* Rh5Ir4Cu in P4/mmm: r²SCAN plasma frequency 6.96 eV, root-mean-square Fermi velocity 4.94 ×10⁵ m/s, ρλ 5.43 ×10⁻¹⁶ Ω m², min. plasma freq. 5.20 eV, ħω_p (max) 7.69 eV, resistivity scaling figure of merit ρλ for the best axis 4.47 ×10⁻¹⁶ Ω m²